DFT results

At the r2SCAN+rVV10 level, Pt₃S₂Se₄ (#156) shows a formation energy per atom of -0.5 eV per atom. According to vdW-DF2, Sn₂GeSe₆ (#148) has a formation energy per atom of -0.2 eV per atom. According to PET-OMat-S (machine-learned potential), Al₅MoNbTi (#123) has a formation energy per atom of -0.2 eV per atom. According to PET-OMat-S (machine-learned potential), Li₂KBP₂ (#139) has a formation energy per atom of -0.5 eV per atom. At the PET-OMat-S (machine-learned potential) level, Ga₂HgS₂Se₂ (#5) shows a formation energy per atom of -0.5 eV per atom. At the PBEsol level, VScO₄ (#13) shows a formation energy per atom of -2.9 eV per atom. At the PBEsol level, Ti₂N₂S (#139) shows a formation energy per atom of -1.4 eV per atom. At the rVV10 level, MoHfS₃Te (#156) shows a formation energy per atom of -0.9 eV per atom. According to MACE-MPA-0 (machine-learned potential), Cu₄AuHf (#216) has a formation energy per atom of -0.3 eV per atom. At the r2SCAN+SOC level, PbSn₂Si (#156) shows a formation energy per atom of 0.2 eV per atom. At the MACE-MPA-0 (machine-learned potential) level, monoclinic H₂CdO₂ shows a formation energy per atom of -1.2 eV per atom. In the lab, H2CdO2 (P-3m1) shows a formation enthalpy of -560.7 kJ/mol (298 K, precipitate). At the r²SCAN level, Cs2Na3LiP2 (Pm) shows a formation energy per atom of -0.4 eV per atom.